First-principles data

Q: What does r2SCAN ΔSCF on r2SCAN+rVV10 geometries give for a surface Ir atom (bonded to 9 Ir, and to C of the adsorbate; 0.1 Å above the adsorbate-free surface's top heavy atom) beside the adsorbed product of the step AlMe2(OiPr) → AlMe(OiPr)* + Me* on adsorbate-free Ir(111) (coverage 0.98 per nm²) (remark: its lab check passed, but had no case like this; the product may have lower forms)?
A: The binding energy of the Ir 4f7/2 photoemission line (zero at the Fermi level, calibrated using one measured line) is 60.50 eV, the binding energy offset of the iridium 4f7/2 photoemission peak from the substrate's own peak is -0.31 eV, the initial-state contribution to the Ir 4f7/2 core-level shift relative to the substrate peak is -0.42 eV and the core-hole screening contribution to the Ir 4f7/2 BE shift relative to the substrate signal is 0.11 eV.